1. Ti3TaCo4 (R-3m): r2SCAN intensity reflection coefficient at 450 nm 51 %, intensity reflection coefficient at 550 nm 48 %, intensity reflection coefficient at 633 nm 47 %, intensity reflection coefficient at 650 nm 47 %